First-principles data

Q: What does r²SCAN+rVV10 give for YLiCsI5 (C2/c)?
A: The atomic volume is 43.9 A^3/atom.